DFT results

| Crystal | Case | Method | Remark | Lowest eigenvalue of the in-plane strain tensor of the electrode matched to the film (tension positive) [%] | Algebraically larger principal strain of the electrode made commensurate with the film (compression negative) [%] |
|---|---|---|---|---|---|
| wurtzite Al0.67Sc0.33N(0001) sandwiched between short-circuited Ru(0001) electrodes | t = 10 cation layers, cation-ordered alloy (minority species in zigzag chains), Ru (hcp) lattice-matched to the film by straining the metal, abrupt monodomain model | r2SCAN+rVV10 | not checked against measurements | 0.3 | 0.8 |
| t-phase (P42/nmc) ZrO2(100) capacitor with shorted top and bottom Ni(001) electrodes | film of 8 cation layers held to the polar phase's cell, pseudocubic indexing, 4-fold axis in-plane and aligned with the polar phase's long axis, face-centred cubic Ni in-plane strained to the film, abrupt, single domain | r2SCAN+rVV10 | not checked against measurements | -2.8 | 1.3 |
| (001)-oriented ferroelectric KNbO3 film (P4mm) sandwiched between short-circuited VN(001) electrodes | 16 cation planes thick, ending in NbO2 below and KO above, rock-salt VN strained to fit the film, started as one domain | r2SCAN+rVV10 | not checked against measurements | -3.1 | -3.1 |
| short-circuited Cu(001)/PbTiO3(001)/Cu(001) capacitor with a tetragonal P4mm film | 16 cation planes, lower termination TiO2, upper termination PbO, face-centered cubic Cu epitaxially strained to the film, no intermixing, single domain | r2SCAN+rVV10 | not checked against measurements | 8.7 | 8.7 |